Computed values

Task: estimate the optPBE-vdW result for a sheet of Mg2MnI6.
Answer: ionization energy 6.04 eV